Calculations on an O dangling bond (backed by one Si) near the interface of SiO2 on 3C-SiC(001) (3.6 Å into the amorphous SiO2 from interface 1) with r2SCAN (remark: one site in one model; its depth differs with its charge; the same calculation in HSE06 missed its lab check) yield a transition level above valence band of 3C-SiC (0/-1) of 0.79 eV.